[RPBE//r²SCAN+rVV10] H/Si(001)-(2×1), neutral S atom on Si's site, surface supercell of 2.36 nm² (remark: r2SCAN+rVV10 missed its lab check; the dopant has lost some of that site's bonds): segregation energy from the ninth atomic layer to the second atomic layer (negative if favourable) = -0.21 eV